Computed values

RPBE ΔSCF on r2SCAN+rVV10 geometries predicts that a surface Ru atom (bonded to 2 H and 9 Ru; level with the adsorbate-free surface's top heavy atom) beside reacted H2 (split into 2 × H (on Ru)) on bare Ru(0001) (coverage 0.99 per nm²) (remark: other products may be lower) has a Ru 3d5/2 core-electron binding energy (CEBE) from E$_{F}$ on a scale anchored to one measured line of 279.73 eV and a Ru 3d5/2 chemical shift referenced to the substrate's own Ru 3d5/2 line of -0.26 eV.